[r²SCAN] Al at the Σ13 (31-40)[0001] symmetric tilt grain boundary in hcp Ru, most stable site, solute coverage of 1 atom per 0.83 nm²: closest Al-Ru separation at the solute atom = 2.41 Å, net atomic charge of the Al solute (Bader) = 2.06 e, site volume of the Al solute from Voronoi tessellation = 13.8 Å3